Simulation summary

* Ag lattice diffusion in face-centred cubic Ir: GGA-PBEsol (remark: the same calculation in r2SCAN missed its lab check) energy of the substitutional Ag above the most stable state of Ag there 0.00 eV, energy of the pair of substitutional Ag and a vacancy on Ir sites above the most stable state of Ag there 1.69 eV
* Ag diffusion along the (11-22)[1-100] symmetric tilt grain boundary in hcp Ru: GGA-PBEsol (remark: the same calculation in r2SCAN missed its lab check) energy of the substitutional Ag above the most stable state of Ag there 0.00 eV, energy of the pair of substitutional Ag and a vacancy on Ru sites above the most stable state of Ag there 2.07 eV
* Ag diffusion along the coincidence interface of Cu(111) with N-terminated wurtzite AlN(000-1), 13:9 supercell match, relative rotation 13.9°, with the strain (-2.2% and -2.2%) applied to AlN: r²SCAN (remark: this method missed its lab check; an idealized interface; the cell's two interfaces act on each other across the thin layer) energy of the substitutional Ag above the most stable state of Ag there 0.02 eV, energy of the pair of substitutional Ag and a vacancy on Cu sites above the most stable state of Ag there 0.32 eV, energy of the Ag interstitial or interstitialcy above the most stable state of Ag there 0.00 eV